r2SCAN+rVV10 and r2SCAN predicts that K2CuVSe4 (Fddd) has a Fröhlich α (electrons) of 2.43, an electron polaron binding energy of 45 meV, a polaron mass for electrons of 3.1 m₀, a hole Fröhlich coupling constant of 2.33, a stabilisation energy of the hole polaron of 43 meV and a polaronic hole mass of 2.5 m₀.
r2SCAN with spin–orbit coupling gives holes in BiS2 (P21) (remark: The undoped crystal's own electrons and holes change the coefficient by 10 μV/K or more up to 10¹⁸ per cm³ at 600 K and up to 10¹⁹ at 900 K, and the second set's often at heavier doping and lower temperature too. Those values, of which some even have their sign reversed, hang on the gap, and on giving electrons and holes the same relaxation time. r2SCAN usually makes a gap too narrow. HSE06 gives these bands a gap of 0.96 eV) a Seebeck coefficient at room temperature and a carrier concentration of 1e+18 cm⁻³ of 588 μV/K, a Seebeck coefficient at room temperature and a carrier concentration of 1e+19 cm⁻³ of 393 μV/K, a Seebeck coefficient at room temperature and a carrier concentration of 1e+20 cm⁻³ of 216 μV/K and a Seebeck coefficient at room temperature and a carrier concentration of 1e+21 cm⁻³ of 72 μV/K.